Task: estimate the G0W0@ωB97X-D3(BJ)//ωB97X-D3(BJ) result for gaseous Sn(OAc)2 (name: bis(acetato)tin) (remark: not checked against measurements).
Answer: E$_B$ of occupied level 14 (numbered from the HOMO, degenerate levels grouped) 24.3 eV, E$_B$ of occupied level 15 (numbered from the HOMO, degenerate levels grouped) 30.2 eV and E$_B$ of occupied level 16 (numbered from the HOMO, degenerate levels grouped) 33.3 eV